## MgNi2O4(001) surface (I4_1/amd)
r2SCAN results
remark: on (001), next to Ni and O
DFT-r2SCAN reaction barrier for H2 dissociation from the adsorbed molecular precursor: 0.86 eV
r²SCAN barrier height Eb for dissociative chemisorption of gaseous H2: 0.783 eV
r2SCAN energy of H2 fragments coadsorbed on neighboring sites: 0.06 eV
ETS for H2 dissociation in r2SCAN: 0.78 eV

## chalcopyrite As2MgSn(110) surface (I-42d)
r2SCAN results
remark: on (110), next to As and Mg
DFT-r2SCAN reaction barrier for H2 dissociation from the adsorbed molecular precursor: 1.08 eV
r²SCAN barrier height Eb for dissociative chemisorption of gaseous H2: 0.982 eV
r2SCAN energy of H2 fragments coadsorbed on neighboring sites: 0.77 eV
ETS for H2 dissociation in r2SCAN: 0.98 eV